IrMnSe (space group F-43m) by r2SCAN → K0 135 GPa
TiSc4N4 (space group I4/m) by r2SCAN → K0 177 GPa
RbNa9Pt14Cu5Au (space group C2/m) by PBEsol → K0 114 GPa
SnTi3Mn2O12 (space group P-42_1m) by r2SCAN+U → K0 230 GPa
Co12WTa3 (space group Im-3m) by r2SCAN → K0 262 GPa
Mo2Ca3Si3O12 (space group Ia-3d) by r2SCAN+U → K0 146 GPa
TaBaO3 (space group Pm-3m) by r2SCAN+rVV10 → K0 201 GPa
CaTl3 (space group Pm-3m) by PBEsol → K0 39 GPa
CaSb6O20P4 (space group P-1) by r2SCAN → K0 40 GPa
Cu4As7TeO24 (space group C2) by r2SCAN → K0 143 GPa
Pd27Rh3Y10 (space group I4/m) by PBEsol → K0 150 GPa
KCuHfS3 (space group Cmcm) by r2SCAN → K0 45 GPa
Ta8N13 (space group Pmm2) by r2SCAN → K0 249 GPa
CuMn2AlO6 (space group P1) by r2SCAN+U → K0 194 GPa
ordered Ba0.2Sr0.8O (space group P-3m1) by r2SCAN → K0 89 GPa
Cd2BeO3 (space group Cmc21) by r2SCAN → K0 138 GPa